HSE03 run on ordered LiTa0.5Nb0.5O3 in R3 (remark: doubtful: it includes the strain energy of another functional's geometry) finished: mixing enthalpy with respect to R-3 LiNbO3 and R-3 LiTaO3 = 1.106 meV atom⁻¹